Task: estimate the DD-PBE0 on HSE06 geometries result for a pair made of substitutional La on the Hf site and the H interstitial in HfO2 (Pca21, #29) (-1 charge state, S = 1/2, symmetry close to C1) (remark: this charge is never the stable one; the electron may be partly the host's own).
Answer: total spin population on the H atoms 0.50 electrons, total spin population on the Hf atoms 0.06 electrons, total spin population on the La atoms 0.01 electrons and total spin population on the O atoms 0.43 electrons